Task: estimate the HSE06 result for the neutral V_Nb defect (next to 4 C and 2 N) in Ti2Nb2CN3 in P4mm (32-atom cell).
Answer: DOS within ~0.4 eV of EF 0.344 states/eV per atom

Task: estimate the LAK result for HfZrIr6B in F-43m.
Answer: DOS within ~0.4 eV of EF 0.341 states/eV per atom

Q: What does HSEsol give for the neutral Zn_i defect in LaPt2Zn2 in P4/mmm (30-atom cell)?
A: The DOS within ~0.4 eV of EF is 0.390 states/eV per atom.

Task: estimate the HSEsol result for TaCo2Cu in P4/mmm (remark: doubtful: the average over energy may be far from the value at the Fermi level itself, and can even change the other way).
Answer: DOS within ~0.4 eV of EF 0.137 states/eV per atom

Q: What does r²SCAN give for a neutral Sb vacancy in MnNi5Sb in P4/mmm (28-atom cell)?
A: The DOS within ~0.4 eV of EF is 0.755 states/eV per atom, the spin polarisation in the vicinity of the Fermi level is -32.56 %, the total spin moment ms of the cell is 24.08 μB and the largest local magnetic moment (spin contribution) is 3.663 μB.

Task: estimate the PBEsol result for ZrVCu2Ge4 in P4mm.
Answer: DOS within ~0.4 eV of EF 0.352 states/eV per atom

Task: estimate the optB88-vdW result for Hf4TaSSe9 in P1.
Answer: DOS within ~0.4 eV of EF 0.267 states/eV per atom

Task: estimate the HSE12 result for Sn substituting for Al (next to 6 Al, 3 Ta and 3 Zr) in Zr3Ta3Al2C4 in P3m1 (1 in 6).
Answer: DOS within ~0.4 eV of EF 0.241 states/eV per atom

Task: estimate the r²SCAN result for Fe substituting for Co in TiCo2P2 in P-3m1 (8.33% Fe).
Answer: DOS within ~0.4 eV of EF 0.701 states/eV per atom

Q: What does LDA give for Ca6PdSb2 in P-62m?
A: The DOS within ~0.4 eV of EF is 0.594 states/eV per atom.

Task: estimate the r²SCAN result for the neutral V_Mg defect (12-fold site) in Mg6ZnIn2 in P-62m (27-atom cell).
Answer: DOS within ~0.4 eV of EF 0.382 states/eV per atom

Task: estimate the PBEsol result for the neutral V_C defect (site 3 of 3) in Si6C5Ge in P-4m2 (48-atom cell) (remark: doubtful: the cell's symmetry or starting geometry may have kept it from a lower structure).
Answer: DOS within ~0.4 eV of EF 0.181 states/eV per atom

Q: What does HSE06 give for the neutral Sc_Ga defect in ScPdGa in P-6m2 (36-atom cell)?
A: The DOS within ~0.4 eV of EF is 0.421 states/eV per atom.

Q: What does HSE06 give for Zn substituting for Fe in cubic perovskite SrFeO3 in Pm-3m (1 in 8)?
A: The DOS within ~0.4 eV of EF is 0.058 states/eV per atom, the spin polarisation in the vicinity of the Fermi level is 82.49 %, the total spin moment ms of the cell is 26 μB and the largest local magnetic moment (spin contribution) is 3.552 μB.

Q: What does r²SCAN give for TiMo2VS8 in P3m1?
A: The DOS within ~0.4 eV of EF is 0.195 states/eV per atom, the spin polarisation in the vicinity of the Fermi level is -19.48 % and the largest local magnetic moment (spin contribution) is 0.981 μB.

Task: estimate the LDA result for the neutral Ir_Sn defect (4-fold site) in CaIr2Sn2 in P4/nmm (30-atom cell).
Answer: DOS within ~0.4 eV of EF 0.530 states/eV per atom

Q: What does optPBE-vdW give for a neutral Pt-on-Rh antisite in RhPtGa4 in P4/mmm (48-atom cell) (remark: doubtful)?
A: The DOS within ~0.4 eV of EF is 0.446 states/eV per atom.

Task: estimate the PBEsol result for a neutral Fe-on-Co antisite in FeCo2S4 in I41/amd (28-atom cell).
Answer: DOS within ~0.4 eV of EF 0.739 states/eV per atom

Task: estimate the r²SCAN+rVV10 result for MnPd10 in C2/m.
Answer: DOS within ~0.4 eV of EF 1.110 states/eV per atom, spin polarisation in the vicinity of the Fermi level -21.30 % and largest local magnetic moment (spin contribution) 4.258 μB

Task: estimate the PBEsol result for the Mn_Ir defect in CaNb2Ir2 in I4/mmm (1 in 10).
Answer: DOS within ~0.4 eV of EF 0.519 states/eV per atom

Q: What does LDA give for ZrNb5Au2 in P-4m2?
A: The DOS within ~0.4 eV of EF is 1.083 states/eV per atom.

Task: estimate the r²SCAN result for Cd substituting for Ge in β-MoGe2 in I4/mmm (1 in 18).
Answer: DOS within ~0.4 eV of EF 0.311 states/eV per atom

Task: estimate the PBEsol result for NiTi in P21/m.
Answer: DOS within ~0.4 eV of EF 0.936 states/eV per atom

Task: estimate the mBEEF result for the S_P defect in InAl3N3P in P3m1 (1 in 4).
Answer: DOS within ~0.4 eV of EF 0.059 states/eV per atom

Task: estimate the PBEsol result for Zr3Mo2 in I4/mmm (remark: doubtful: it relaxed to a cell whose proportions differ from the given one's by over 8%).
Answer: DOS within ~0.4 eV of EF 1.424 states/eV per atom

Task: estimate the HSE06 result for the Pb_Al defect in ordered Hf0.5Ti1.5Al in P-3m1 (1 in 12).
Answer: DOS within ~0.4 eV of EF 0.675 states/eV per atom

Q: What does r²SCAN give for the Pt_Au defect in Sr2AuZn5 in P21/m (1 in 4)?
A: The DOS within ~0.4 eV of EF is 0.475 states/eV per atom.

Task: estimate the LAK result for the neutral V_Sr defect in LiSr2RuO6 in Fm-3m (40-atom cell).
Answer: DOS within ~0.4 eV of EF 0.401 states/eV per atom

Task: estimate the PBEsol result for the neutral Ge_i defect in SrCuGe in P4/nmm (24-atom cell).
Answer: DOS within ~0.4 eV of EF 0.412 states/eV per atom

Task: estimate the GAM result for Mg3Y3Rh2Zn in P31m.
Answer: DOS within ~0.4 eV of EF 0.672 states/eV per atom

Task: estimate the PBEsol result for the Ga_Pt defect in Cu3Au-type Pt3In (1 in 24).
Answer: DOS within ~0.4 eV of EF 0.557 states/eV per atom

Q: What does LDA give for ordered Mg0.5Zn1.5Y in P-3m1?
A: The DOS within ~0.4 eV of EF is 0.530 states/eV per atom.